Calculated properties

formula, symmetry, method, electron effective mass [m_e]
Ag2P7, C2/m, r2SCAN meta-GGA, 0.73